Calculated properties

## Pbcn ZrO₂ (010) slab in vacuum (4 cation layers), indexed with a = 5.0 Å, b = 5.6 Å, c = 5.2 Å, no adsorbates
one-shot HSE06 on r²SCAN+rVV10 orbitals and geometries results
remark: not checked against measurements
energy of the crystal that it was cut from relative to the bulk monoclinic (P21/c) phase: 108.6 meV per cation

## t-HfO₂ (001) slab in vacuum (P42/nmc, 6 cation layers), indexed with a = 3.6 Å, b = 3.6 Å, c = 5.2 Å, O adatoms in a peroxo configuration, 1 per 25 Å² cell on each face
r²SCAN on r²SCAN+rVV10 geometries results
remark: not checked against measurements
energy of the crystal that it was cut from relative to the bulk monoclinic (P21/c) phase: 147.5 meV per cation

## unsupported (011) nanosheet comprising 8 cationic layers of orthorhombic Pca21-Hf₀.₅Zr₀.₅O₂, polar axis c, Hf and Zr in alternate planes, with 2 × (F⁻ added on the positive face and O replaced by F on the negative face) per 37 Å² cell, faces named by its polarization as cut
HSE06 on r²SCAN+rVV10 geometries results
remark: not checked against measurements
energy of the crystal that it was cut from relative to the bulk monoclinic (P21/c) phase: 66.5 meV per cation